formula & space group & system & method & result \\
\hline
C6H9FO4 & P212121 & at 2 GPa & HSE06+D3(BJ) & calculated smallest direct gap 5.974 eV \\
tetragonal Zr$_{4}$Ni & I4/mmm, tetragonal & - & PBEsol+DMFT & calculated band gap 0.00 eV \\